Computed values

formula, space group, measured, functional, E_f [eV/atom]
PdK₂P₂, Cmcm, -, r2SCAN+rVV10, -0.4
SrB₆, Pm3̄m, "formation enthalpy = -50.4 kcal/mol, or -0.312 eV/atom (298 K)", r2SCAN, -0.5
BeCsAs, P6₃/mmc, -, r2SCAN+rVV10, -0.5
SnNa₃S₃, C2/m, -, r2SCAN+rVV10, -1.0